{"compound": "Sc₃GaAl₂N₆", "space_group": "Pm", "system": "neutral N vacancy (V_N) (site 6 of 6), pure-element reservoirs, 24-atom supercell", "method": "AM05", "remark": "doubtful: it includes the strain energy of another functional's geometry", "formation energy E_f [eV]": 3.30}
{"compound": "Mg₅La₂Y", "space_group": "C2/m", "method": "SCAN+rVV10", "density of states within about 0.4 eV of the Fermi energy [states/eV per atom]": 0.783}
{"compound": "Hf₂PtSi₂", "space_group": "P4/mbm", "method": "PET-OMat-S (machine-learned potential)", "cell volume per atom [Å³/atom]": 16.5}
{"compound": "VIn₇Se₈", "space_group": "Pm", "system": "middle one of the dopant pairs", "method": "r²SCAN+D3(BJ)", "total spin moment per cell [μ_B]": 4, "largest atomic spin magnetic moment [μ_B]": 2.026, "energy change ΔE on forming the pair from isolated defects [eV]": 0.069}
{"compound": "(100)-oriented Ba₂Sr₂P₂O surface", "space_group": "I4/mmm", "system": "film thickness 4.8 Å", "method": "HSE06", "remark": "doubtful: it includes the strain energy of another functional's geometry", "surface energy γ [J/m^2]": 0.55}
{"compound": "Cr3WB4", "space_group": "Pc", "method": "BEEF-vdW", "density of states within about 0.4 eV of the Fermi energy [states/eV per atom]": 0.610, "formation energy referenced to the I41/amd phases of CrB and WB [meV per atom]": 14.73}
{"compound": "NiNb2S4TeSe", "space_group": "P-1", "method": "r²SCAN", "computed Eg [eV]": 0.00}
{"compound": "PdPt₃Cu₂Al₂", "space_group": "Fmm2", "method": "PET-OMAD-S (machine-learned potential)", "bulk elastic modulus [GPa]": 193}
{"compound": "Rb₂K₂RhO₄", "space_group": "C2/m", "system": "Pt at the Rh position (Pt_Rh), 1 in every 4 substituted", "method": "r²SCAN", "a [Å]": 9.062, "cell parameter along the b axis [Å]": 6.389, "c lattice constant [Å]": 6.388, "mean distance between the dopant and its 4 nearest neighbours [Å]": 1.938, "volume change per atom [%]": 0.094}
{"compound": "VNiGe", "space_group": "P2₁/m", "method": "TM", "density of states within about 0.2 eV of the Fermi energy [states/eV per atom]": 0.599}
{"compound": "AgC₄NH₃I", "space_group": "P-1", "system": "Ga at the C position (Ga_C) (site 3 of 4), 1 in every 16 substituted", "method": "HSE06+D3(BJ)", "remark": "doubtful: it includes the strain energy of another functional's geometry", "substitution energy [eV]": 2.60}
{"compound": "Hf2CSn", "space_group": "R-3m", "system": "Y substituting for Hf, 1 in 14", "method": "r²SCAN+D3(BJ)-ATM", "density of states within about 0.4 eV of the Fermi energy [states/eV per atom]": 0.393}
{"compound": "L10 AuCu", "space_group": "P4/mmm", "system": "In substituting for Cu, 1 in 16", "method": "LDA", "density of states within about 0.4 eV of the Fermi energy [states/eV per atom]": 0.295}
{"compound": "Si5CGe4", "space_group": "I-4", "system": "neutral Si-on-Ge antisite, 40-atom cell, from the pure elements", "method": "optPBE-vdW", "remark": "doubtful: it includes the strain energy of another functional's geometry", "formation energy E_f [eV]": -0.12}
{"compound": "(010)-oriented YWO₄ surface", "space_group": "Cmmm", "system": "film thickness 10.3 Å", "method": "LDA", "remark": "doubtful: it includes the strain energy of another functional's geometry", "surface energy γ [J/m^2]": 0.87}
{"compound": "(110)-oriented BaScZn₂ surface", "space_group": "P4/mmm", "system": "film thickness 7.5 Å", "method": "EV93", "workfunction [eV]": 2.46}
{"compound": "pyroxene-type BiGaO₃", "system": "Zn at the Bi position (Zn_Bi), 1 in every 8 substituted", "method": "r²SCAN", "substitution energy [eV]": 1.42}
{"compound": "TaNb2Si2", "space_group": "P4/mbm", "system": "(101) surface, 12.3 Å film", "method": "HSE06", "workfunction [eV]": 3.84}
{"compound": "Zr₂TiMnS₆", "space_group": "R3", "system": "Co at the Mn position (Co_Mn), 1 in every 4 substituted", "method": "HSE06", "remark": "doubtful", "total spin moment per cell [μ_B]": 10, "largest atomic spin magnetic moment [μ_B]": 4.316}
{"compound": "MgLaPt", "space_group": "P4/nmm", "method": "MACE-MPA-0 (machine-learned potential)", "remark": "without LO-TO splitting", "highest-frequency Γ mode without LO–TO splitting [cm⁻¹]": 275}
{"compound": "Cd₆ZnS₂Se₅", "space_group": "R3m", "system": "In at the Cd position (In_Cd) (site 1 of 6), 1 in every 24 substituted", "method": "BEEF-vdW", "remark": "doubtful: it includes the strain energy of another functional's geometry", "substitution energy [eV]": 0.57}
{"compound": "Nb8Al", "space_group": "Fmmm", "system": "neutral Nb vacancy (next to 1 Al and 13 Nb), 36-atom cell, Al-rich", "method": "PBEsol", "formation energy E_f [eV]": 2.90}
{"compound": "Sr₃Fe₂CoO₉", "space_group": "P-3m1", "method": "r²SCAN", "remark": "doubtful", "density of states within about 0.4 eV of the Fermi energy [states/eV per atom]": 0.248, "spin polarization near EF [%]": -33.27}
{"compound": "PtPdSe4", "space_group": "C2/m", "system": "sheet, 1 layer", "method": "HSE06+D3(BJ)", "computed minimum direct band gap [eV]": 1.601}